Calculated properties

## wurtzite GaN (P63mc), Mn on Ga's site next to P on N's site, charge +1, Cs but nearly C3v symmetry
HSE06 at r2SCAN's lattice results
bond length P-Mn (at the defect): 2.210 Å